First-principles data

When acetylacetone (enol) adsorbed on bare Si(100), with buckled dimers (p(2×2)) (coverage 0.85 per nm², intact) is calculated with CCSD(T)-corrected RPA+rSE//r²SCAN+rVV10 (remark: this method missed its lab check; at best metastable, as a reacted form is lower in r2SCAN+rVV10), the adsorption energy (negative if bound) is -2.86 eV.

When the reaction C2H3O2* → C2H3O* + O* at a full inhibitor layer of acetic acid (bound by AcOH → C2H3O2* + ½ H2; 5.6 per nm²) on clean TiN (100) facet (surface cell area 1.78 nm²) is calculated with r²SCAN+rVV10 (remark: this method missed its lab check on layers' densities and losses; the products may lie far above their lowest places), the reaction energy (to the adsorbed products) is 1.97 eV.

When nitrogen solute at the Σ5 (310)[001] coincidence-site-lattice symmetric tilt boundary in bcc molybdenum (one segregated atom for every 0.78 nm² of boundary) is calculated with RPBE (remark: the same calculation in r2SCAN missed its lab check), the segregation energy from an interstitial site in bulk Mo (negative if bound) (most stable site) is -1.70 eV.

When an O atom (bonded to 3 Ga; 2.75 Å from the defect) at an O vacancy (charge +2; the missing O was bonded to 3 Ga; nearest metals Ga at 2.2 Å, Ga at 2.4 Å, Ga at 2.7 Å, Ga at 3.4 Å and Ga at 3.5 Å) in Ga₂O₃ with an amorphous structure is calculated with DFT (r2SCAN) (remark: not checked against measurements; a learned potential made the glass; without the cell's charged background, about 0.2 eV higher per unit of positive charge; with the core hole its sign may differ), the initial-state O 1s binding-energy shift (relative to its element's mean in the defect-free film) is 0.24 eV and the initial-state O 1s binding-energy shift (relative to the same atom without the defect) is 0.35 eV.

We ran PBE0-D3(BJ) on r²SCAN+rVV10 geometries on the reaction Si-N + H2O → Si-OH + H-N of one molecule with one Si-N bond in SiOCN (amorphous, 11 at% H, model formula Si₄₀O₄₀N₁₈C₁₀H₁₄) (attack at Si bearing 2 O and 2 N, on one 1.75 Å bond picked for its low-lying product, the leaving N shared by 3 Si at 125° and 126° to the bond) (remark: barely checked against measurements; the glass is a bond-switching model; probably about 0.2 eV too low, to judge by coupled cluster on molecules) and found that its transition-state energy (relative to the free gas and the empty glass) is 1.11 eV and its activation barrier (from the molecule's lowest state beside the bond) is 1.75 eV.

When wurtzite AlN with Ga on 12.5% of the cation sites and Lu on 12.5% of the cation sites (stress-free, one quasi-random Al36Ga6Lu6N48 cell) is calculated with DFT (r2SCAN), the longitudinal sound speed along c at open circuit is 8.40 km/s.

We ran optB88-vdW//rev-vdW-DF2 on the PtSi(011) surface step from Pt(CH₂CHCH₂)₂* + H* to Pt(CH₂CHCH₂)* + CH₃CHCH₂* (terminating layer Si, crystal axes b < a < c) (remark: the same calculation in rev-vdW-DF2 missed its lab check; the saddle is only one stage's, and another may be higher; DFT didn't follow the whole path) and found that its activation barrier from the separately adsorbed reactants is 1.90 eV.

We ran B2GP-PLYP-D3(BJ)//ωB97X-D3(BJ) on dissociative electron attachment to gas-phase CHFCl₂ yielding F⁻ and CHCl₂ (remark: not checked against measurements) and found that its thermochemical threshold energy at 0 K is 1.17 eV.